First-principles data

Crystal	Symmetry	System	Method	Remark	Result
AlP (aluminum monophosphide)	F-43m, no. 216	in tension along [110], other stresses relaxed	r2SCAN	-	lateral strain normal to both the tensile axis and [001] at 30% elongation -0.3 %
Pca21 Y:HfO2 (6.25% Y on the cation sublattice, 1.56% compensating V_O on the O sublattice, dopants filling adjacent (001) cation planes in sequence)	-	stress-free, Hf30Y2O63 cell, uniform polarization reversal with the polar and spacer layers swapping roles	r2SCAN+rVV10	not checked against measurements	energy difference between the reversed and initial states at fixed dopant positions 11.3 meV per formula unit; P_s = ΔP/2 along the c axis 49.4 μC/cm²